## rhombohedral MgPdF6(01-12)/orthorhombic FeP2(010) stack
r2SCAN+rVV10 with HSE06 band edges results
valence band lineup (film measured from the substrate): -2.34 eV
conduction band lineup (film measured from the substrate): 0.282 eV

## Pm-3m CsAu(110) on R-3c Ba3W2O9(01-12)
r2SCAN+rVV10 with HSE06 band edges results
valence band lineup (film measured from the substrate): 3.17 eV
conduction band lineup (film measured from the substrate): -0.681 eV

## SnSe(100) (Pnma)/zircon-type NbBO4(110) stack, lattice match 2
r2SCAN+rVV10 with HSE06 band edges results
valence band lineup (film measured from the substrate): 3.96 eV
conduction band lineup (film measured from the substrate): 0.643 eV

## cubic BaSe(100)/tetragonal CdZnTe2(100) [zincblende (110)] stack
r2SCAN+rVV10 with HSE06 band edges results
valence band lineup (film measured from the substrate): -0.733 eV
conduction band lineup (film measured from the substrate): 0.405 eV

## rhombohedral CdCN2(11-20)/hexagonal MoTe2(0001) stack
r2SCAN+rVV10 with HSE06 band edges results
valence band lineup (film measured from the substrate): -0.171 eV
conduction band lineup (film measured from the substrate): 2.22 eV

## tetragonal MnO2(100)/cubic Cs2SnCl6(110) stack
r2SCAN+rVV10 with HSE06 band edges results
valence band lineup (film measured from the substrate): -0.0867 eV
conduction band lineup (film measured from the substrate): -2.23 eV

## P-3m1 Rb2PtC2(10-10) on Fm-3m LiBr(100)
r2SCAN+rVV10 with HSE06 band edges results
valence band lineup (film measured from the substrate): 2.22 eV
conduction band lineup (film measured from the substrate): -2.42 eV

## Ibam SiSe2(010) on Pm-3m BaSnO3(100)
r2SCAN+rVV10 with HSE06 band edges results
valence band lineup (film measured from the substrate): -0.527 eV
conduction band lineup (film measured from the substrate): -0.455 eV